[optB88-vdW//rev-vdW-DF2] CH3C(ads) on δ-Ni2Si(100), Ni termination, axes chosen so that b < a < c, 1.05 nm² cell (remark: not checked against measurements): ΔE_f per adsorbate at 1.0 nm^-2 vs. CH4(g) and H2(g), mean = 2.13 eV, ΔE_f per adsorbate at 1.9 nm^-2 vs. CH4(g) and H2(g), mean = 2.21 eV, ΔE_f per adsorbate at 2.9 nm^-2 vs. CH4(g) and H2(g), mean = 2.31 eV, ΔE_f per adsorbate at 9.6 nm^-2 vs. CH4(g) and H2(g), mean = 2.59 eV
[B2GP-PLYP-D3(BJ)//ωB97X-D3(BJ)] the gas-phase dissociative ionization e⁻ + SiCl2(NH2)2 → SiCl(NH2)2 + Cl⁺ + 2 e⁻ (remark: not checked against measurements): 0 K thermochemical threshold energy = 17.76 eV
[ωB97M-V//ωB97X-D3(BJ)] the gas-phase dissociation MnMe(CO) → MnMe + CO (remark: not checked against measurements; a structure keeps a stray imaginary mode; a ground state's spin is unsure): bond dissociation energy (BDE) at 0 K = 0.74 eV
[r2SCAN meta-GGA] amorphous indium gallium zinc oxide with an atomic ratio of In:Ga:Zn = 1:1:2, O atom (of a hydroxyl; neighbours Zn at 2.09 Å (which has 4 O), In at 2.32 Å (5 O); H at 0.975 Å; 0.98 Å from the defect) at an O vacancy holding two H (charge +2; as one H on metal and a hydroxyl; the missing O was bonded to 3 In and 1 Zn; nearest metals Zn at 1.9 Å, In at 2.0 Å, In at 2.3 Å, In at 2.9 Å and Zn at 3.7 Å) (remark: such values missed their lab check; a learned potential made the glass): ¹⁷O C_Q = -5.52 MHz, η_Q = 0.89
[DLPNO-CCSD(T)/CBS//B3LYP-D4 plus ωB97M-V/SMD solvation] aqueous Si–H hydrolysis on silicon with HF as promoter (cluster model: SiH(SiH3)2-H), 3 further explicit waters, etchant at 1 mol/L, an alternative to the lowest path found, direct path with no adduct (remark: this method missed its lab check): Gibbs energy of activation at 25 °C taken as the largest increase from the reactants or any preceding minimum = 153.3 kJ/mol
[rev-vdW-DF2] Mo((CH3)3CN)(N(CH3)2) dissociation to Mo(N(CH3)2) + (CH3)3CN (all species adsorbed on Mo(110)) (remark: this method missed its lab check; no saddle was found on the path): peak energy of the proposed reaction pathway with respect to the adsorbed reactant = 0.15 eV
[B2GP-PLYP-D3(BJ)//ωB97X-D3(BJ)] gaseous iPrCp, name: isopropylcyclopentadienyl radical: EA_ad = 1.76 eV
[LAK + Boltzmann transport] fcc Ir(111) roughened by a half-monolayer strip of its own atoms between two straight steps, steps about 14.1 Å apart, 77 Å² surface cell (remark: the same calculation in r2SCAN missed its lab check): complement of the specularity parameter, 1 - p (0 for specular scattering) = 0.720, (ρ_film − ρ_0)·t/2 for a thick film with two identical surfaces, averaged over current directions = 4.26 μΩ cm nm, thick-film resistivity increase times thickness per surface for current along [10-1], parallel to the steps = 3.54 μΩ cm nm, Δρ_⊥·t per surface in the large-thickness limit (current across the steps, along [1-21]) = 4.98 μΩ cm nm
[PBEsol ΔSCF on r2SCAN+rVV10 geometries] clean Rh(111) surface, Cl atom (in Cl2Si; bonded to Si; one of 2 alike) of reacted Si2Cl6 (split into 2 × Cl2Si (on Rh) and 2 × Cl (on Rh)), coverage 1.01 per nm² (remark: not checked against measurements; other products may be lower): Cl 2p3/2 CLS vs. Si-bonded Cl in gas-phase Si2Cl6 (WF of the adsorbate-free surface added) = -2.22 eV
[transition-state theory on rev-vdW-DF2//r2SCAN+rVV10] amorphous SiO2 with 4.1 OH/nm², reaction O-H* + MoO2Cl2 → O-MoO2Cl* + HCl at a full inhibitor layer of benzotriazole (bound by benzotriazole + OH* → C6H4N3* + H2O; 2.1 per nm²), 1.45 nm² cell, gas at 10 Pa (remark: not checked against measurements; one patch of a glass that a learned potential made; the slab has a lower form; with estimated vibrations): Arrhenius parameter E_a for the rate constant from the adsorbed state at 400 °C = 1.32 eV, log k (base 10, k in s⁻¹) for the surface reaction from the adsorbed state at 400 °C = 3.4, log10(k_rev/s⁻¹) at 400 °C = 10.2, E_a,des of the gaseous product at 400 °C (Arrhenius) = 0.38 eV, log10 of the first-order rate constant for desorption of the gaseous product in s⁻¹ at 400 °C = 12.3, log10 of the reaction probability at 400 °C = -7.0
[r2SCAN meta-GGA] amorphous In-Zn oxide (In:Zn = 1:2), Zn atom (bonded to 4 O; 2.50 Å from the defect) at interstitial H (charge +1; as a hydroxyl; nearest metals Zn at 2.5 Å, Zn at 2.5 Å, In at 2.7 Å, In at 2.9 Å and Zn at 3.1 Å) (remark: such values missed their lab check; a learned potential made the glass; includes a lasting rearrangement of the glass): ⁶⁷Zn C_Q = -28.2 MHz, η_Q = 0.75
[rev-vdW-DF2//r2SCAN+rVV10] H2O2 adsorbed on Si(100)-(2×1), with one H on each dimer atom, coverage 0.85 per nm², reacted: split into O (on Si) and OH2 (unbound), 1 O-O and 1 O-H bonds opened and 1 O-H bond formed (remark: not checked against measurements; other products may be lower): reactive chemisorption energy, gas-phase reference (negative = exothermic) = -5.10 eV
[DFT (PBEsol)] hexagonal La3ZrSb5 (P63/mcm), r2SCAN structure (remark: without dispersion, so weakly bound layers or chains may lie too far apart): average carrier speed at the Fermi level = 6.17 ×10⁵ m/s
[HSE06-D3(BJ)//r2SCAN+rVV10] a-Si3N4 with 4.3 NH2/nm² and 4.3 NH/nm², RuO4 adsorbed on a full inhibitor layer of trichloro(propyl)silane (bound by Si(nPr)Cl3 + H* → SiC3H7Cl2* + HCl; 2.6 per nm²), less one molecule per cell,, 1.16 nm² cell (remark: not checked against measurements; one patch of a glass that a learned potential made; the slab has a lower form): non-dissociative adsorption energy (negative if bound) = -0.50 eV
[HSE06 on r2SCAN+rVV10 geometries] antipolar orthorhombic (Pbca) HfO2 with Sn on 3.12% of cation sites and uncompensated O vacancies on 3.12% of O sites, stress-free, one quasi-random Hf31SnO62 cell (remark: not checked against measurements): relative energy with respect to the ferroelectric Pca2_1 phase = -2.7 meV per formula unit
[RPBE + defect scattering theory] monoclinic CuAl (C2/m), nickel substitutional on copper, the 2a Cu site, cell with β = 125° (remark: not checked against measurements): orientationally averaged specific residual resistivity (dilute limit) = 0.951 μΩ cm per at.%